{"compound": "cubic Mg₃CdTe₄", "space_group": "P4̄3m", "system": "Ptᵢ, an ordered alloy", "method": "r2SCAN+rVV10", "remark": "this charge state isn't settled", "dNN(Pt–Te) at q = +2 [Å]": 2.51}